- orthorhombic ordered NiGe0.5Si0.5 [#26]: PBEsol DOS within ~0.2 eV of E_F 0.254 states/eV per atom
- hexagonal Cu3Sn(0001) surface [#194], film thickness 6.3 Å: BLYP (remark: doubtful: the k-mesh, or the interpolation on it, may be too coarse) DOS within ~0.2 eV of E_F 0.392 states/eV per atom
- hexagonal CeNiAs [#194]: r²SCAN (remark: doubtful) DOS within ~0.2 eV of E_F 0.865 states/eV per atom, spin polarization P close to the Fermi level 72.79 %
- monoclinic Cu3Al4(100) surface [#12], film thickness 8.7 Å: r²SCAN (remark: doubtful) DOS within ~0.2 eV of E_F 0.368 states/eV per atom